r2SCAN gives Lu2W3O12 (C2/c) an electron effective mass m_n* (density of states) of 3.8 m₀, an effective density of states for electrons at T = 300 K of 1.9e+20 cm^-3, a gap to the next-higher conduction band of 0.00 eV, a hole effective mass m_h* of 5.2 m₀, a hole density-of-states effective mass of 6.9 m₀ and a N_v at 300 K of 4.6e+20 cm^-3. r²SCAN+U+rVV10 gives PbInTiI6 (P1) an electron effective mass m_n* (density of states) of 6.7 m₀, an effective density of states for electrons at T = 300 K of 4.3e+20 cm^-3, an energy distance to the next-lowest conduction band with the same spin orientation of 0.02 eV, an energy distance to the bottom of the conduction band of opposite spin of 0.63 eV, a hole effective mass m_h* of 1.8 m₀ and a hole density-of-states effective mass of 3.0 m₀. r²SCAN+rVV10 gives C13H14BrNO4 (C2) an electron effective mass m_n* (density of states) of 12 m₀, an effective density of states for electrons at T = 300 K of 1e+21 cm^-3, a gap to the next-higher conduction band of 0.03 eV, a hole effective mass m_h* of 23 m₀, a hole density-of-states effective mass of 12 m₀ and a N_v at 300 K of 9.8e+20 cm^-3. r²SCAN+U predicts that TaVO4 (P21/c) has an electron effective mass m_n* (density of states) of 3.2 m₀, an effective density of states for electrons at T = 300 K of 1.5e+20 cm^-3, an energy distance to the next-lowest conduction band with the same spin orientation of 0.50 eV, a hole effective mass m_h* of 7.0 m₀, a hole density-of-states effective mass of 9.1 m₀ and a N_v at 300 K of 6.8e+20 cm^-3. r²SCAN+U gives NiSbO(PO4)2 (Pnma) an electron effective mass m_n* (density of states) of 3.4 m₀, an effective density of states for electrons at T = 300 K of 1.6e+20 cm^-3, an energy distance to the next-lowest conduction band with the same spin orientation of 0.00 eV, a hole effective mass m_h* of 8.9 m₀, a hole density-of-states effective mass of 6.5 m₀ and a N_v at 300 K of 4.2e+20 cm^-3. r²SCAN+rVV10 gives C14H15N3O4S (P-1) an electron effective mass m_n* (density of states) of 12 m₀, an effective density of states for electrons at T = 300 K of 9.9e+20 cm^-3, a gap to the next-higher conduction band of 0.00 eV, a hole effective mass m_h* of 30 m₀, a hole density-of-states effective mass of 13 m₀ and a N_v at 300 K of 1.2e+21 cm^-3. r²SCAN+rVV10 predicts that Cs2NpI4Cl2 (C2/m) has an electron effective mass m_n* (density of states) of 11 m₀, an effective density of states for electrons at T = 300 K of 9e+20 cm^-3, an energy distance to the next-lowest conduction band with the same spin orientation of 0.00 eV, a hole effective mass m_h* of 2.5 m₀, a hole density-of-states effective mass of 2.1 m₀ and a N_v at 300 K of 7.8e+19 cm^-3. r²SCAN+U gives Cu2MnF8 (I-42m) an electron effective mass m_n* (density of states) of 10 m₀, an effective density of states for electrons at T = 300 K of 8.2e+20 cm^-3, an energy distance to the next-lowest conduction band with the same spin orientation of 0.04 eV, a hole effective mass m_h* of 1.8 m₀, a hole density-of-states effective mass of 2.2 m₀ and a N_v at 300 K of 8.1e+19 cm^-3. r2SCAN predicts that NaGaNb(PO4)3 (R3c) has an electron effective mass m_n* (density of states) of 6.5 m₀, an effective density of states for electrons at T = 300 K of 4.2e+20 cm^-3, a gap to the next-higher conduction band of 0.04 eV, a hole effective mass m_h* of 2.3 m₀, a hole density-of-states effective mass of 2.4 m₀ and a N_v at 300 K of 9.3e+19 cm^-3. r2SCAN predicts that GdHoAg2O4 (P-3m1) has an electron effective mass m_n* (density of states) of 0.66 m₀, an effective density of states for electrons at T = 300 K of 1.3e+19 cm^-3, an energy distance to the next-lowest conduction band with the same spin orientation of 0.70 eV, a hole effective mass m_h* of 2.8 m₀, a hole density-of-states effective mass of 13 m₀ and a N_v at 300 K of 1.1e+21 cm^-3. r2SCAN gives CaYAgS3 (C2/m) an electron effective mass m_n* (density of states) of 0.50 m₀, an effective density of states for electrons at T = 300 K of 9e+18 cm^-3, a gap to the next-higher conduction band of 0.74 eV, a hole effective mass m_h* of 0.62 m₀, a hole density-of-states effective mass of 1.2 m₀ and a N_v at 300 K of 3.4e+19 cm^-3. r2SCAN predicts that Ag2CuPS4 (I-4) has an electron effective mass m_n* (density of states) of 0.24 m₀, an effective density of states for electrons at T = 300 K of 2.9e+18 cm^-3, a gap to the next-higher conduction band of 0.82 eV, a hole effective mass m_h* of 1.2 m₀, a hole density-of-states effective mass of 3.3 m₀ and a N_v at 300 K of 1.5e+20 cm^-3. r2SCAN predicts that Mg6MnN5 (P63/mcm) has an electron effective mass m_n* (density of states) of 1.1 m₀, an effective density of states for electrons at T = 300 K of 2.9e+19 cm^-3, an energy distance to the next-lowest conduction band with the same spin orientation of 0.64 eV, a hole effective mass m_h* of 27 m₀, a hole density-of-states effective mass of 24 m₀ and a N_v at 300 K of 3e+21 cm^-3. r²SCAN+U gives CaTiF5 (C2/c) an electron effective mass m_n* (density of states) of 7.2 m₀, an effective density of states for electrons at T = 300 K of 4.8e+20 cm^-3, an energy distance to the next-lowest conduction band with the same spin orientation of 0.18 eV, an energy distance to the bottom of the conduction band of opposite spin of 0.67 eV, a hole effective mass m_h* of 21 m₀ and a hole density-of-states effective mass of 16 m₀. r²SCAN+rVV10 predicts that Tl2NbBr4Cl2 (C2/m) has an electron effective mass m_n* (density of states) of 5.2 m₀, an effective density of states for electrons at T = 300 K of 3e+20 cm^-3, an energy distance to the next-lowest conduction band with the same spin orientation of 0.03 eV, a hole effective mass m_h* of 4.1 m₀, a hole density-of-states effective mass of 6.0 m₀ and a N_v at 300 K of 3.6e+20 cm^-3. r²SCAN+rVV10 predicts that Cs2CaCl3F (Immm) has an electron effective mass m_n* (density of states) of 0.43 m₀, an effective density of states for electrons at T = 300 K of 7.1e+18 cm^-3, a gap to the next-higher conduction band of 0.29 eV, a hole effective mass m_h* of 3.8 m₀, a hole density-of-states effective mass of 6.3 m₀ and a N_v at 300 K of 4e+20 cm^-3. r²SCAN+rVV10 gives CBr3F (Pnma) an electron effective mass m_n* (density of states) of 6.9 m₀, an effective density of states for electrons at T = 300 K of 4.5e+20 cm^-3, a gap to the next-higher conduction band of 0.00 eV, a hole effective mass m_h* of 3.6 m₀, a hole density-of-states effective mass of 7.1 m₀ and a N_v at 300 K of 4.7e+20 cm^-3. r²SCAN+rVV10 gives rock-salt BaS (Fm-3m) an electron effective mass m_n* (density of states) of 1.1 m₀, an effective density of states for electrons at T = 300 K of 2.8e+19 cm^-3, a gap to the next-higher conduction band of 3.77 eV, a hole effective mass m_h* of 0.88 m₀, a hole density-of-states effective mass of 3.0 m₀ and a N_v at 300 K of 1.3e+20 cm^-3. r2SCAN gives LiAc3B2O8 (P-3m1) an electron effective mass m_n* (density of states) of 1.5 m₀, an effective density of states for electrons at T = 300 K of 4.7e+19 cm^-3, a gap to the next-higher conduction band of 0.00 eV, a hole effective mass m_h* of 1.6 m₀, a hole density-of-states effective mass of 2.6 m₀ and a N_v at 300 K of 1.1e+20 cm^-3. r2SCAN gives ZnInGaSe2S2 (C2) an electron effective mass m_n* (density of states) of 0.20 m₀, an effective density of states for electrons at T = 300 K of 2.3e+18 cm^-3, a gap to the next-higher conduction band of 1.38 eV, a hole effective mass m_h* of 0.86 m₀, a hole density-of-states effective mass of 1.2 m₀ and a N_v at 300 K of 3.2e+19 cm^-3. r²SCAN+U predicts that Ba2VO4 (I4/mmm) has an electron effective mass m_n* (density of states) of 7.8 m₀, an effective density of states for electrons at T = 300 K of 5.5e+20 cm^-3, an energy distance to the next-lowest conduction band with the same spin orientation of 0.00 eV, a hole effective mass m_h* of 3.6 m₀, a hole density-of-states effective mass of 6.1 m₀ and a N_v at 300 K of 3.8e+20 cm^-3. r2SCAN predicts that Rb3NpTi2O8 (P-3m1) has an electron effective mass m_n* (density of states) of 4.3 m₀, an effective density of states for electrons at T = 300 K of 2.3e+20 cm^-3, an energy distance to the next-lowest conduction band with the same spin orientation of 0.00 eV, an energy distance to the bottom of the conduction band of opposite spin of 0.62 eV, a hole effective mass m_h* of 2.9 m₀ and a hole density-of-states effective mass of 2.8 m₀. r²SCAN+rVV10 gives Rb3TlO2 (Pmmn) an electron effective mass m_n* (density of states) of 3.4 m₀, an effective density of states for electrons at T = 300 K of 1.6e+20 cm^-3, a gap to the next-higher conduction band of 0.00 eV, a hole effective mass m_h* of 4.2 m₀, a hole density-of-states effective mass of 9.9 m₀ and a N_v at 300 K of 7.8e+20 cm^-3. r²SCAN+rVV10 predicts that ZrI4 (C2/c) has an electron effective mass m_n* (density of states) of 2.7 m₀, an effective density of states for electrons at T = 300 K of 1.1e+20 cm^-3, a gap to the next-higher conduction band of 0.00 eV, a hole effective mass m_h* of 2.2 m₀, a hole density-of-states effective mass of 4.0 m₀ and a N_v at 300 K of 2e+20 cm^-3. r²SCAN+rVV10 predicts that SrGa2Br4 (C2/m) has an electron effective mass m_n* (density of states) of 1.7 m₀, an effective density of states for electrons at T = 300 K of 5.6e+19 cm^-3, a gap to the next-higher conduction band of 0.45 eV, a hole effective mass m_h* of 1.9 m₀, a hole density-of-states effective mass of 2.9 m₀ and a N_v at 300 K of 1.2e+20 cm^-3. r²SCAN+rVV10 gives Sr5As2OSe (Cmc21) an electron effective mass m_n* (density of states) of 0.30 m₀, an effective density of states for electrons at T = 300 K of 4.2e+18 cm^-3, a gap to the next-higher conduction band of 0.16 eV, a hole effective mass m_h* of 0.46 m₀, a hole density-of-states effective mass of 0.96 m₀ and a N_v at 300 K of 2.4e+19 cm^-3. r²SCAN+rVV10 predicts that NpO3F2 (C2/m) has an electron effective mass m_n* (density of states) of 46 m₀, an effective density of states for electrons at T = 300 K of 7.7e+21 cm^-3, a gap to the next-higher conduction band of 0.00 eV, a hole effective mass m_h* of 17 m₀, a hole density-of-states effective mass of 18 m₀ and a N_v at 300 K of 1.9e+21 cm^-3. r²SCAN+rVV10 gives C16H11NO3 (P-1) an electron effective mass m_n* (density of states) of 2.7 m₀, an effective density of states for electrons at T = 300 K of 1.1e+20 cm^-3, a gap to the next-higher conduction band of 0.02 eV, a hole effective mass m_h* of 16 m₀, a hole density-of-states effective mass of 9.2 m₀ and a N_v at 300 K of 7e+20 cm^-3. r2SCAN predicts that NaAc(CN2)2 (I422) has an electron effective mass m_n* (density of states) of 1.4 m₀, an effective density of states for electrons at T = 300 K of 4e+19 cm^-3, a gap to the next-higher conduction band of 1.01 eV, a hole effective mass m_h* of 1.3 m₀, a hole density-of-states effective mass of 3.1 m₀ and a N_v at 300 K of 1.4e+20 cm^-3. r2SCAN predicts that EuInF6 (Fm-3m) has an electron effective mass m_n* (density of states) of 6.0 m₀, an effective density of states for electrons at T = 300 K of 3.7e+20 cm^-3, an energy distance to the next-lowest conduction band with the same spin orientation of 4.41 eV, an energy distance to the bottom of the conduction band of opposite spin of 3.72 eV, a hole effective mass m_h* of 15 m₀ and a hole density-of-states effective mass of 15 m₀. r2SCAN predicts that Ra3CdNb2O9 (P-3m1) has an electron effective mass m_n* (density of states) of 2.1 m₀, an effective density of states for electrons at T = 300 K of 7.7e+19 cm^-3, a gap to the next-higher conduction band of 0.14 eV, a hole effective mass m_h* of 2.0 m₀, a hole density-of-states effective mass of 5.5 m₀ and a N_v at 300 K of 3.2e+20 cm^-3. r2SCAN predicts that CsHgIrF6 (P312) has an electron effective mass m_n* (density of states) of 1.2 m₀, an effective density of states for electrons at T = 300 K of 3.5e+19 cm^-3, a gap to the next-higher conduction band of 2.15 eV, a hole density-of-states effective mass of 42 m₀, a N_v at 300 K of 6.9e+21 cm^-3 and a splitting of the top two valence bands of 0.00 eV.